Computed values

At the r2SCAN+rVV10 level, GaBaSb$_3$ (space group Cc, no. 9) shows a Pugh ratio (K/G) of 2.85, a longitudinal sound velocity of 2.91 km/s, a v$_t$ of 1.42 km/s, an average acoustic velocity of 1.60 km/s, a Debye temperature θ$_D$ of 147 K and a minimum lattice thermal conductivity of 0.31 W/(m K).
At the r²SCAN level, GaHg$_2$CuS$_4$ (space group I-4, no. 82) shows a Pugh ratio (K/G) of 2.92, a longitudinal sound velocity of 4.04 km/s, a v$_t$ of 1.96 km/s, an average acoustic velocity of 2.20 km/s, a Debye temperature θ$_D$ of 234 K and a minimum lattice thermal conductivity of 0.56 W/(m K).